Computed values

Fm-3m AgCl(100) on I-4 Cu2ZnSnS4(001), fit 2
functional: r2SCAN+rVV10
work of separation (WoS): 0.724 J m⁻²
shortest distance across the interface: 2.40 Å

Zn4In2O7 in P63/mmc
functional: r²SCAN
average volume per atom: 12.6 Å^3/atom

monolayer tungsten ditelluride stacked on monolayer PtSTe
functional: r2SCAN+rVV10 with HSE06 band edges
remark: this method failed a lab check: barrier for holes
VBM of the bottom layer relative to the top layer: -0.234 eV

t-ZrO₂(101) on a magnesium chloride (0001) substrate
functional: r2SCAN+rVV10
work of separation (WoS): 0.339 J m⁻²
shortest distance across the interface: 3.20 Å
interface dipole (ID): 0.660 eV

trigonal N₄Si₂Zr in #164
functional: r²SCAN
modulus of elasticity in shear: 82 GPa
elastic modulus: 193 GPa

tetragonal CuNa₇O₂₄Sb₄Ta₄ in #81
functional: HSE06
computed electronic band gap: 1.94 eV

trigonal Ta₃C₂ (tantalum carbide) in #164
functional: r²SCAN
modulus of elasticity in shear: 165 GPa
elastic modulus: 417 GPa

F-43m GaAs(110) on F-43m SiGe(110)
functional: r2SCAN+rVV10 with HSE06 band edges
VBM of the film relative to the substrate: -0.273 eV
CBM of the film relative to the substrate: 0.0247 eV